Calculated properties

Q: What does MS-PBEl give for Ga2AlB2Sb5 (Cm)?
A: The formation energy is 0.16 eV per atom.

Q: What does PET-MAD-S 1.6 (machine-learned potential) give for SrTeF6 (C2/m)?
A: The formation energy is -2.90 eV per atom.

Task: estimate the PBEsol result for Na2CuSiS2Se2 (Fmm2).
Answer: formation energy -0.63 eV per atom

Q: What does WC give for SnGe5 (Imm2)?
A: The formation energy is 0.02 eV per atom.

Q: What does r2SCAN+D3(BJ) give for ordered Mo0.5W0.5Au5 (C2/m)?
A: The formation energy is 0.31 eV per atom.

Task: estimate the PET-OMat-S (machine-learned potential) result for Ag2CdSnSTe3 (Cm).
Answer: formation energy -0.26 eV per atom

Task: estimate the LDA result for ordered Cd0.4Hg0.4Zn0.2Te (Cm).
Answer: formation energy -0.21 eV per atom

Q: What does OFR2 give for Ti2AuH2 (I4/mmm)?
A: The formation energy is -0.47 eV per atom.

Task: estimate the LDA result for SbInS3 (R3c).
Answer: formation energy -0.47 eV per atom

Task: estimate the PET-OMat-S (machine-learned potential) result for Rh2Ni4AlGe5 (I4/mmm).
Answer: formation energy -0.24 eV per atom

Q: What does r2SCAN give for FrRbKNaOBr2 (Imm2)?
A: The formation energy is -1.68 eV per atom.

Q: What does AM05 give for Mo3Zn (Pm-3n)?
A: The formation energy is 0.02 eV per atom.